First-principles data

Compound  Symmetry  System  Theory  Result  measured
Zr4In3  P6/mmm  -  MACE-MPA-0 (machine-learned potential)  Voigt–Reuss–Hill shear modulus 50.59 GPa; E_Hill 127.8 GPa; C11 162.4 GPa; C12 62.54 GPa; C13 48.50 GPa; C33 164.0 GPa  -
orthorhombic ordered Nb0.5Ta0.5Mo2  Cmmm  -  r²SCAN  average volume per atom 16.3 Å3/atom  -
orthorhombic ordered Ta0.5Nb0.5Si0.5Ge0.5  Pmm2  -  GGA-PBEsol  electronic DOS in a window of about ±0.2 eV centered on the Fermi energy 0.400 states/eV per atom; mean Fermi speed 6.429 10⁵ m/s; Voigt–Reuss–Hill shear modulus 55.04 GPa; E_Hill 149.8 GPa; Drude plasma energy ħω_p averaged over directions 5.709 eV; direction-averaged ρλ 11.46 10⁻¹⁶ Ω m²  -
epsilon-Bi2O3  -  (100) in-plane biaxial strain of +3%, no out-of-plane cell relaxation  GGA-PBEsol  lowest optical phonon frequency at Γ (imaginary shown as negative) 28.84 cm-1; average high-frequency dielectric constant 5.585; zero-frequency electronic refractive index (directional average) 2.363  unstrained Bi2O3 (P21/c): refractive index 2.45 (at 589 nm)